Computed values

Q: What does r²SCAN+rVV10 give for the band of the skeletal bend at CH bonded to two C (mixed with the skeletal bend at C bonded to two C and N; the 3rd highest in wavenumber of 5 such; one mode per cell) at the reacting site after the step aniline → NHPh* + H* (aniline dissociates at a bond to H) on bare (111)-oriented Cu (simulation cell of 0.9 nm²) (remark: the product may have lower forms)?
A: The contribution of the assigned motion to the band is 36 %.